Computed values

[SevenNet-l3i5 (machine-learned potential)] rock-salt tin(II) sulfide, under biaxial strain of +2% in the (001) plane: strain energy = 8.110 meV/atom, average in-plane stress (σxx + σyy)/2 (tensile > 0) = 2.492 GPa